At the ωB97M-V//ωB97X-D3(BJ) level, the gas-phase ion-pair formation e⁻ + NbF2 → NbF⁺ + F⁻ + e⁻ (remark: not checked against measurements) shows a thermodynamic threshold energy at 0 K of 10.45 eV.

According to DFT-r2SCAN, Ti in an interstitial position (Ti(i)) in alpha-silicon nitride (remark: this charge state isn't settled) has a d_NN(Ti–N) at q = +3 of 2.22 Å, a d_NN(Ti–N) at q = +2 of 2.38 Å, a d_NN(Ti–N) at q = +1 of 2.42 Å, a d_NN(Ti–N) at q = 0 of 2.39 Å and a d_NN(Ti–N) at q = -3 of 2.23 Å.

At the ωB97X-D3(BJ) level, the product complex of the gas-phase protolysis Pt(MeCp)(CH3)3 + HI → Pt(CH3)3I + MeCpH (singlet; MeCpH: 1-methylcyclopentadiene) shows a r(Pt–C) of the scissile bond of 2.49 Å, a Mayer bond order of the Pt–C bond broken in the reaction of 0.48, a r(H–I) of the scissile bond of 5.35 Å, a Mayer bond order of the H–I bond broken in the reaction of 0.00, a r_Pt–I (bond formed during the reaction) of 2.67 Å and a Pt-I Mayer bond order (bond formed by the reaction) of 0.70.

According to ωB97M-V//ωB97X-D3(BJ), the gas-phase dissociative electron attachment e⁻ + nPrCHO → CH3CH2CHCHO⁻ + H (parent molecule: butanal) (remark: not checked against measurements) has a thermodynamic threshold energy at 0 K of 2.16 eV.

According to scalar-relativistic ωB97M-V, a single gas-phase pair of neutral Ga and Nb atoms (lowest-energy state found, with respect to the isolated atoms) (remark: not checked against measurements) has an E_int at R = 0.3 Å of 8115.2 eV, an E_int at R = 0.35 Å of 5471.2 eV, an E_int at R = 0.4 Å of 3788.4 eV, an E_int at R = 0.45 Å of 2704.8 eV, an E_int at R = 0.5 Å of 1995.7 eV and an E_int at R = 0.6 Å of 1075.0 eV.

According to ωB97M-V//ωB97X-D3(BJ), the polar dissociation of an isolated NbO(NH2)3 molecule to NbO(NH2)2⁺ and NH2⁻ by electron impact (remark: not checked against measurements; a structure keeps a stray imaginary mode) has a thermodynamic threshold energy at 0 K of 10.37 eV.

According to scalar-relativistic r²SCAN, an isolated pair of neutral Li and Br atoms (lowest electronic state found, positive if the Br end is positive) has a permanent dipole moment (PDM) at R = 0.1 Å of 0.21 D, a permanent dipole moment (PDM) at R = 0.125 Å of 2.32 D, a permanent dipole moment (PDM) at R = 0.15 Å of 2.83 D, a permanent dipole moment (PDM) at R = 0.2 Å of 3.72 D, a permanent dipole moment (PDM) at R = 0.25 Å of 4.20 D and a permanent dipole moment (PDM) at R = 0.3 Å of 4.50 D.

At the HSE06 on r²SCAN+rVV10 geometries level, Y-doped layered hexagonal Zn0.67Mg0.33O with charge-compensating cation vacancies (Y on 4.17%, vacancies on 2.08% of cation sites), layers held flat (0 GPa, Zn29Mg16Y2O48 quasirandom supercell, single configuration) (remark: not checked against measurements) shows a ΔE_v relative to wurtzite (anion alignment) of 0.03 eV and a conduction-band offset relative to the wurtzite phase, aligned at the anions of 0.09 eV.

At the RPBE-D3//r²SCAN+rVV10 level, Pt(MeCp)Me3 adsorbed on hydroxylated monoclinic HfO2(-111), with 2.3 terminal OH, 2.3 bridging OH and 2.3 H2O per nm² (coverage 0.76 × 10¹⁴ cm⁻², molecular state) (remark: not checked against measurements) shows an electronic adsorption energy ΔE_ads, exothermic negative of -0.73 eV.

Experiment gives NiSb (P63/mmc) a = 3.907 Å (breithauptite, NiAs type, X-ray diffraction). According to DFT-PBEsol, breithauptite (nickel antimonide) (P63/mmc, hexagonal) has a length of lattice vector a of 3.917 Å and a c lattice constant of 5.068 Å.

According to r²SCAN+rVV10, the band of the O-H stretch of OH bonded to Si (one mode per cell) at the reacting site after the step O-H* + SiH3(NiPr2) → O-SiH3* + HNiPr2 on OH-terminated amorphous SiO2 (4.1 OH nm⁻²) (1.5 nm² supercell) (remark: not checked against measurements; one small patch, and a learned potential made the glass; the product may have lower forms) has an absolute IR intensity A per cell (E-field perpendicular to the surface) of 5.0 km/mol.

At the RPBE level, a Pt dopant on a Si site (Pt(Si)) in molybdenum disilicide (I4/mmm, tetragonal) (remark: not checked against measurements) shows a relative formation energy of Pt (most stable site = 0) under extreme Mo-rich conditions, at which a native defect forms at no energy cost of 0.00 eV, a relative formation energy of Pt (most stable site = 0) under extreme Si-rich conditions, at which a native defect forms at no energy cost of 4.74 eV and a formation energy relative to the most stable Pt site, at the midpoint of the chemical potential range of 0.72 eV.